First-principles data

## Mn₃Ir(0001) surface [P6₃/mmc], film thickness 5.9 Å
DFT (LDA) results
remark: doubtful
specific surface energy: 3.4 J/m2